Computed values

orthorhombic AlPt6La2Si in #59 was studied in r2SCAN, where its Al NQCC (absolute value) equals 9.00 MHz, its highest ν_NQR(Al) equals 2.70 MHz, its electric field gradient Vzz at Si equals -1.45 ×10²¹ V/m² and its asymmetry parameter η of the Si EFG tensor equals 0.79.
Within r2SCAN, tetragonal Sn3CuPt4Sr2 in #115 is found to have a Cu NQCC (absolute value) of 4.22 MHz and a highest ν_NQR(Cu) of 2.11 MHz.
Within r2SCAN, tetragonal Sn2Ru2CaB in #123 is found to have a Ru NQCC (absolute value) of 48.6 MHz, a highest ν_NQR(Ru) of 13.5 MHz, an electric field gradient Vzz at Sn of 3.03 ×10²¹ V/m², an asymmetry parameter η of the Sn EFG tensor of 0.00, an electric field gradient Vzz at B of 2.01 ×10²¹ V/m² and an asymmetry parameter η of the B EFG tensor of 0.00.
Within r2SCAN, orthorhombic TiZnCsOF5 in #74 is found to have a Zn NQCC (absolute value) of 11.2 MHz, a highest ν_NQR(Zn) of 3.22 MHz, an electric field gradient Vzz at Ti of -11.3 ×10²¹ V/m², an asymmetry parameter η of the Ti EFG tensor of 0.02, a Ti NQCC (absolute value) of 67.7 MHz and a highest ν_NQR(Ti) of 14.5 MHz.
rhombohedral NiPrO3 was studied in r2SCAN+U, where its O NQCC (absolute value) equals 7.02 MHz and its highest ν_NQR(O) equals 2.11 MHz.
Within r2SCAN+U, LiSrWF8 in I-4 is found to have a Sr NQCC (absolute value) of 46.3 MHz, a highest ν_NQR(Sr) of 7.72 MHz, an electric field gradient Vzz at W of 12.9 ×10²¹ V/m² and an asymmetry parameter η of the W EFG tensor of 0.00.
Within r2SCAN, TiS in I41md is found to have a S NQCC (absolute value) of 1.80 MHz and a highest ν_NQR(S) of 0.994 MHz.
Within r2SCAN, tetragonal Sn4Pt3Sr2Ge in #115 is found to have a Ge NQCC (absolute value) of 67.4 MHz and a highest ν_NQR(Ge) of 11.2 MHz.
Within r2SCAN, rhombohedral Ga6IrCoBa2 in #166 is found to have a Co NQCC (absolute value) of 8.91 MHz, a highest ν_NQR(Co) of 1.91 MHz, an electric field gradient Vzz at Ga of -15.8 ×10²¹ V/m², an asymmetry parameter η of the Ga EFG tensor of 0.02, a Ga NQCC (absolute value) of 65.5 MHz and a highest ν_NQR(Ga) of 32.7 MHz.
tetragonal Zr5Ge2Sb in #140 was studied in r2SCAN, where its Sb NQCC (absolute value) equals 81.7 MHz and its highest ν_NQR(Sb) equals 24.5 MHz.
Within r2SCAN, hexagonal Pt2ZrCaAs2 in #194 is found to have a Zr NQCC (absolute value) of 13.4 MHz, a highest ν_NQR(Zr) of 4.02 MHz, an electric field gradient Vzz at As of -7.41 ×10²¹ V/m², an asymmetry parameter η of the As EFG tensor of 0.00, an As NQCC (absolute value) of 55.7 MHz and a highest ν_NQR(As) of 27.9 MHz.
RbCeCuSe3 in Cmcm was studied in r2SCAN+rVV10, where its Cu NQCC (absolute value) equals 1.40 MHz and its highest ν_NQR(Cu) equals 0.710 MHz.
Within r2SCAN+U, rhombohedral AcMoB2O6 in #148 is found to have an O NQCC (absolute value) of 3.80 MHz and a highest ν_NQR(O) of 1.02 MHz.
tetragonal Al2Cu4MnSc in #123 was studied in r2SCAN, where its Mn NQCC (absolute value) equals 9.22 MHz, its highest ν_NQR(Mn) equals 2.77 MHz, its electric field gradient Vzz at Cu equals 0.48 ×10²¹ V/m², its asymmetry parameter η of the Cu EFG tensor equals 0.11, its Cu NQCC (absolute value) equals 2.56 MHz and its highest ν_NQR(Cu) equals 1.28 MHz.
Within r2SCAN, monoclinic AlCuLa4 in #11 is found to have an Al NQCC (absolute value) of 2.45 MHz and a highest ν_NQR(Al) of 0.704 MHz.
D019 AlLa3 was studied in r2SCAN, where its Al NQCC (absolute value) equals 2.42 MHz and its highest ν_NQR(Al) equals 0.726 MHz.